Calculated properties

Formula	System	Functional	Remark	Maxwellian electron-impact ionization rate coefficient at Te = 2 eV [m³/s]	Maxwellian electron-impact ionization rate coefficient at Te = 3 eV [m³/s]	Maxwellian electron-impact ionization rate coefficient at Te = 5 eV [m³/s]	Maxwellian electron-impact ionization rate coefficient at Te = 10 eV [m³/s]
gaseous BiH3	name: bismuth trihydride	binary-encounter-Bethe (BEB) theory on Hartree-Fock orbitals with an ωB97M-V threshold	not checked against measurements	3e-16	2.2e-15	1.3e-14	5.7e-14
gaseous HfClBr2	name: dibromochlorohafnium	binary-encounter-Bethe (BEB) theory on Hartree-Fock orbitals with an ωB97M-V threshold	not checked against measurements; Hartree-Fock's electronic state may differ from DFT's	5e-16	3.8e-15	2.3e-14	1.1e-13
gaseous SiCl3(NEtMe)	name: trichloro(ethylmethylamino)silane	binary-encounter-Bethe (BEB) theory on Hartree-Fock orbitals with an ωB97M-V threshold	not checked against measurements	3.5e-16	3.2e-15	2.3e-14	1.3e-13
gaseous ZnEtI	name: ethyliodozinc	binary-encounter-Bethe (BEB) theory on Hartree-Fock orbitals with an ωB97M-V threshold	not checked against measurements	6.7e-16	4.6e-15	2.5e-14	1.1e-13
gaseous As(O)H	name: hydridooxoarsenic	binary-encounter-Bethe (BEB) theory on Hartree-Fock orbitals with an ωB97M-V threshold	not checked against measurements	1.4e-16	1.1e-15	7.3e-15	3.7e-14
gaseous Ru(CO)3(OH2)	name: aquatricarbonylruthenium	binary-encounter-Bethe (BEB) theory on Hartree-Fock orbitals with an ωB97M-V threshold	not checked against measurements; Hartree-Fock's electronic state may differ from DFT's	9.8e-16	5.2e-15	2.5e-14	1.1e-13
gaseous SnCl(NH2)	name: amidochlorotin	binary-encounter-Bethe (BEB) theory on Hartree-Fock orbitals with an ωB97M-V threshold	not checked against measurements	3.4e-16	2.7e-15	1.6e-14	7.8e-14
gaseous GeHMeCl	name: chlorohydrido(methyl)germanium	binary-encounter-Bethe (BEB) theory on Hartree-Fock orbitals with an ωB97M-V threshold	not checked against measurements	3.5e-16	2.5e-15	1.5e-14	7.4e-14
gaseous BMe2(OAc)	name: (acetato)dimethylborane	binary-encounter-Bethe (BEB) theory on Hartree-Fock orbitals with an ωB97M-V threshold	not checked against measurements	1.4e-16	1.5e-15	1.3e-14	8e-14
gaseous SiFI2	name: fluorodiiodosilyl radical	binary-encounter-Bethe (BEB) theory on Hartree-Fock orbitals with an ωB97M-V threshold	not checked against measurements	6.4e-16	4.6e-15	2.6e-14	1.2e-13
gaseous Cu(C2H4)	name: (ethylene)copper	binary-encounter-Bethe (BEB) theory on Hartree-Fock orbitals with an ωB97M-V threshold	not checked against measurements; Hartree-Fock's electronic state may differ from DFT's	1.5e-15	5.8e-15	2.1e-14	7.4e-14
gaseous SFCl	name: chlorofluorosulfur	binary-encounter-Bethe (BEB) theory on Hartree-Fock orbitals with an ωB97M-V threshold	not checked against measurements	1.6e-16	1.3e-15	8.4e-15	4.5e-14
gaseous RhCl(CO)2	name: dicarbonylchlororhodium	binary-encounter-Bethe (BEB) theory on Hartree-Fock orbitals with an ωB97M-V threshold	not checked against measurements; Hartree-Fock's electronic state may differ from DFT's	2.9e-16	2.4e-15	1.5e-14	8.1e-14
gaseous AlOCl	name: chlorooxoaluminium	binary-encounter-Bethe (BEB) theory on Hartree-Fock orbitals with an ωB97M-V threshold	not checked against measurements	1.9e-16	1.6e-15	1e-14	5.3e-14
gaseous Ti(GeH3)Cl3	name: trichloro(germyl)titanium	binary-encounter-Bethe (BEB) theory on Hartree-Fock orbitals with an ωB97M-V threshold	not checked against measurements; Hartree-Fock's electronic state may differ from DFT's	2.7e-16	2.7e-15	2e-14	1.1e-13
gaseous nOctSH	name: 1-octanethiol	binary-encounter-Bethe (BEB) theory on Hartree-Fock orbitals with an ωB97M-V threshold	not checked against measurements	4.9e-16	4.2e-15	2.9e-14	1.6e-13
gaseous Se(SiMe3)Cl	name: chloro(trimethylsilyl)selenium	binary-encounter-Bethe (BEB) theory on Hartree-Fock orbitals with an ωB97M-V threshold	not checked against measurements	6e-16	4.4e-15	2.7e-14	1.4e-13
gaseous InS	name: indium monosulfide	binary-encounter-Bethe (BEB) theory on Hartree-Fock orbitals with an ωB97M-V threshold	not checked against measurements	7.4e-16	4.5e-15	2.2e-14	8.5e-14
gaseous RuO2H	name: hydridodioxoruthenium	binary-encounter-Bethe (BEB) theory on Hartree-Fock orbitals with an ωB97M-V threshold	not checked against measurements; Hartree-Fock's electronic state may differ from DFT's	7.5e-17	7.9e-16	6.4e-15	3.9e-14
gaseous GeMe3(OPh)	name: trimethyl(phenoxy)germane	binary-encounter-Bethe (BEB) theory on Hartree-Fock orbitals with an ωB97M-V threshold	not checked against measurements	7.9e-16	5.5e-15	3.3e-14	1.7e-13
gaseous Si2Cl6	name: hexachlorodisilane (HCDS)	binary-encounter-Bethe (BEB) theory on Hartree-Fock orbitals with an ωB97M-V threshold	not checked against measurements	2.6e-16	2.9e-15	2.4e-14	1.4e-13
gaseous LaBr3	name: lanthanum tribromide	binary-encounter-Bethe (BEB) theory on Hartree-Fock orbitals with an ωB97M-V threshold	not checked against measurements; Hartree-Fock's electronic state may differ from DFT's	6.2e-16	5.1e-15	3.1e-14	1.4e-13
gaseous HfMe2	name: dimethylhafnium	binary-encounter-Bethe (BEB) theory on Hartree-Fock orbitals with an ωB97M-V threshold	not checked against measurements; Hartree-Fock's electronic state may differ from DFT's; the spin-orbit correction may lower a closed shell slightly too much	1.8e-15	7.9e-15	3.2e-14	1.2e-13
gaseous GeBrI3	name: bromotriiodogermane	binary-encounter-Bethe (BEB) theory on Hartree-Fock orbitals with an ωB97M-V threshold	not checked against measurements	8.7e-16	6.9e-15	4.1e-14	1.9e-13
gaseous AsH(SiH3)	name: hydrido(silyl)arsenic	binary-encounter-Bethe (BEB) theory on Hartree-Fock orbitals with an ωB97M-V threshold	not checked against measurements	4.1e-16	2.9e-15	1.7e-14	7.7e-14
gaseous Ba(OH)2	name: dihydroxobarium	binary-encounter-Bethe (BEB) theory on Hartree-Fock orbitals with an ωB97M-V threshold	not checked against measurements; too low, as an outer core shell is left out	4e-16	2.7e-15	1.5e-14	6.6e-14
gaseous Y(OMe)3	name: trimethoxoyttrium	binary-encounter-Bethe (BEB) theory on Hartree-Fock orbitals with an ωB97M-V threshold	not checked against measurements; its ionization threshold is unsure; Hartree-Fock's electronic state may differ from DFT's	4.2e-16	3.3e-15	2.1e-14	1.1e-13
gaseous triaz	name: the neutral radical of the 1,3-diisopropyltriazenido ligand	binary-encounter-Bethe (BEB) theory on Hartree-Fock orbitals with an ωB97M-V threshold	not checked against measurements	4.4e-16	3.3e-15	2.2e-14	1.3e-13
gaseous Rh(chd)	name: (1,3-cyclohexadiene)rhodium	binary-encounter-Bethe (BEB) theory on Hartree-Fock orbitals with an ωB97M-V threshold	not checked against measurements; Hartree-Fock's electronic state may differ from DFT's	1.6e-15	7.9e-15	3.7e-14	1.6e-13
gaseous HfCl2(OtBu)	name: (tert-butoxo)dichlorohafnium	binary-encounter-Bethe (BEB) theory on Hartree-Fock orbitals with an ωB97M-V threshold	not checked against measurements; Hartree-Fock's electronic state may differ from DFT's	6.5e-16	4.3e-15	2.7e-14	1.4e-13
gaseous BHF2	name: difluoroborane	binary-encounter-Bethe (BEB) theory on Hartree-Fock orbitals with an ωB97M-V threshold	not checked against measurements	8e-18	1.4e-16	1.6e-15	1.4e-14
gaseous Co(acac)3	name: tris(acetylacetonato)cobalt	binary-encounter-Bethe (BEB) theory on Hartree-Fock orbitals with an ωB97M-V threshold	not checked against measurements; Hartree-Fock's electronic state may differ from DFT's	1.5e-15	9.2e-15	5.3e-14	2.8e-13